First-principles data

r2SCAN molecular dynamics predicts that the recoil ejection of Cl from the surface of Cl-terminated Si(111) (one Cl per surface Si atom) (kick 25° from the outward normal at a random open azimuth to the Cl atom, which has 1 Cl-Si bond to the surface and is outermost, 1.15 nm² cell at 0 K) (remark: this method missed its lab check on differences between elements' cohesive energies) has an E$_{th}$ for recoil ejection of 5.23 eV and a threshold recoil energy / frozen-atom removal energy of 1.30.